[HSE06 ΔSCF on r2SCAN geometries] β-Si3N4 (space group P63/m), Re on Si's site, charge -1, atom: N with 2 Si at 1.68 to 1.69 Å and 1 Re at 1.90 Å, 1.9 Å from the defect (remark: such values missed their lab check): N 1s BE shift referenced to the same crystallographic site in the pristine host = -0.97 eV, N 1s core-level shift with respect to the site-averaged pristine bulk value = -1.27 eV
[PBEsol ΔSCF on r2SCAN+rVV10 geometries] HfO2(-111) (monoclinic, clean surface), N atom (bonded to 2 H and C, and to Hf of the surface; donating an H bond to O) of intact adsorbed aniline, coverage 0.76 per nm² (remark: not checked against measurements): N 1s binding energy shift relative to N bonded to 2 H and C in gas-phase aniline = 0.09 eV